Simulation summary

rev-vdW-DF2 run on CH₂CCH on Ir(111) finished: shortest interfacial C–Ir bond, adsorbate C to surface Ir = 2.02 Å, C-H bond length of the adsorbed species = 1.10 Å, max. C-C bond length (adsorbate) = 1.47 Å